| compound | space group | case | functional | remark | result | lab value |
|---|---|---|---|---|---|---|
| WP2 | Cmc21 | (010) surface, 16.6 Å film | revPBE | - | work function 4.77 eV | - |
| Ni3Al4 | C2/m | (0 0 1) slab, d_slab = 9.1 Å | PBE | - | mean distance to the nearest neighbour 2.398 Å; distance between the film's outermost nuclei 7.492 Å; shortest distance between two atoms 2.360 Å | - |
| FeSe | - | sheet | PBE | doubtful | work function 4.35 eV | - |
| Ti3Co3Ge2Si | P-62m | substitutional As on the Ge site, 25% As substitution | PBEsol | - | lattice constant a 6.074 Å; lattice constant c 3.652 Å; mean distance from the doped site to its 9 nearest neighbours 2.505 Å; change in volume per atom -0.169 % | - |
| InGaSb2 | P3m1 | (11-20) slab, d_slab = 8.9 Å | PBE | - | ionization energy 4.76 eV | - |
| Al2NP | P3m1 | (11-20) slab, d_slab = 5.2 Å | SCAN | - | electron affinity 3.81 eV | - |
| AgCu6 | C2/m | (0 0 1) slab, d_slab = 5.7 Å | PBEsol | - | density of states within about 0.2 eV of the Fermi level 0.321 states/eV per atom | - |
| Al2S3 | R-3c | - | PET-OMat-S (machine-learned potential) | - | formation energy -1.02 eV/atom | Al2S3 (P61): formation enthalpy -172.9 kcal/mol (298 K, combustion microbomb calorimetry) |
| Si2GeN4 | P1 | neutral N-site vacancy (site 8 of 16), pure-element reservoirs, 28-atom supercell | PBE+D3(BJ) | doubtful: it includes the strain energy of another functional's geometry | formation energy 4.35 eV | - |
| InGaAl2O6 | R3 | neutral H interstitial, 40-atom cell, from the pure elements | PBEsol | doubtful: it includes the strain energy of another functional's geometry | formation energy 2.11 eV | - |
| WSiC2 | R3m | (11-20) slab, d_slab = 4.7 Å | PBE | - | work function 4.59 eV | - |
| TiMo3Se3Te5 | P3m1 | substitutional Br on the Se site (site 3 of 3), substitution level 1/9 | rev-vdW-DF2 | - | density of states within about 0.4 eV of the Fermi level 0.364 states/eV per atom | - |
| AlSb | P3m1 | neutral Al-site vacancy, +1% biaxial strain in the (0001) plane, 36-atom supercell | HSEsol | - | computed gap between filled and empty levels 0.048 eV; largest spin moment on one atom 0.268 μB | - |
| Li2Te | - | thin film exposing the (111) face, thickness of about 11 Å, with substitution of the outermost Li by Na | HSE03 | - | computed smallest direct gap 1.999 eV | - |
| InAlCTe | R3m | - | PBEsol | - | density of states within about 0.2 eV of the Fermi level 0.269 states/eV per atom; mean Fermi velocity 7.435 10⁵ m/s | - |
| AlTaO4 | I4_1md | substitutional Nb on the Ta site, substitution level 1/6 | PBEsol | - | computed widest gap near the Fermi level 2.415 eV; computed gap between filled and empty levels 2.415 eV | - |